Computed values

According to r2SCAN + T-matrix and Boltzmann transport, yttrium on the zinc site in ZnInGaO4 (indium gallium zinc oxide) (#160) (ordered model, q = +1, n_def = 1×10²⁰ cm⁻³, without phonon-carrier scattering) (remark: this method missed its lab check on dopants that give free carriers; the defect's scattering is probably a little low; the real, disordered material conducts heat much less well) has a κ_lat perpendicular to c at room temperature of 22.0 W/(m K) and a lattice contribution to the thermal conductivity in the c direction at room temperature of 16.7 W/(m K).

According to r2SCAN ΔSCF on r2SCAN+rVV10 geometries, a C atom (in a molecule with no bond to the surface; bonded to 2 H, N and C; one of 4 alike) of intact adsorbed Zr(NEtMe)4 on a-SiO2 (4.1 Si-CH3/nm²) (surface concentration Γ = 0.69 nm⁻²) (remark: not checked against measurements; one small patch, and a learned potential made the glass) has a core-level C 1s binding-energy shift (relative to C bonded to 2 H, N and C in gaseous Zr(NEtMe)4) of -0.76 eV, an initial-state part of the C 1s shift (relative to C bonded to 2 H, N and C in gaseous Zr(NEtMe)4) of -0.14 eV and a final-state (screening) part of the C 1s shift (relative to C bonded to 2 H, N and C in gaseous Zr(NEtMe)4) of -0.62 eV.

At the DD-r2SCAN level, Os on Hf's site in monoclinic HfO2 (P21/c) (net spin 1 μB at charge +3 and 2 μB at charge +2) (remark: such values missed their lab check) shows a vertical emission energy for recombination of a conduction band electron with the defect in charge state +3 of 4.97 eV.

According to r2SCAN+rVV10, wz-Al0.67Sc0.33N with Ge and compensating vacancies on 6.25% and 2.08% of the cation lattice sites, respectively (stress-free, Al28Sc16Ge3N48 SQS supercell, one configuration) has an ECN of N of 3.7 and an average bond length l_av of N of 1.941 Å.

At the DD-PBE0 level, a-InGaZnO (In:Ga:Zn = 1:3:2) with one O atom replaced by F (in place of an O atom that had three Ga nearest neighbors at 1.87, 1.87 and 1.88 Å) (remark: a learned potential made the glass; not checked against measurements; one site in one model) shows an energy change on filling the oxygen vacancy from ½F2 (charge 0 before and +1 after, Fermi level at the conduction band edge, negative if favourable) of -3.63 eV and an energy change on filling the oxygen vacancy from ½F2 (charge +2 before and +1 after, Fermi level at the conduction band edge, negative if favourable) of -5.73 eV.

According to PBE0-D3(BJ), gaseous InMe(NH2)2 has a total dipole moment of 1.64 D, a HOMO energy, E_HOMO of -6.55 eV, a computed E_gap (HOMO-LUMO) of 5.74 eV, a zero-point vibrational energy of 223.4 kJ mol⁻¹, a S⦵(298 K) of 373 J/(mol K) and a wavenumber of the strongest IR-active mode in the harmonic approximation of 340 1/cm.

According to hybrid DFT (HSE06), GaN (wurtzite), Be content 8.33% and Ge content 8.33% of cation sites (stress-free, Ga40Be4Ge4N48 SQS supercell, one configuration) (remark: this method missed its lab check) has a computed band gap E_g (counting any defect levels) of 3.04 eV.

According to r2SCAN+rVV10 with HSE06 band edges, Ca on W's site in 2H-WS2 (P63/mmc) (in the growth that favours it most, with chemical potentials relative to the elements of -4.95 eV for Ca and -2.74 eV for W) (remark: the defect may not keep this charge in a larger cell; not checked against measurements) has an E_f(q = +1, E_F = E_VBM) of 5.17 eV.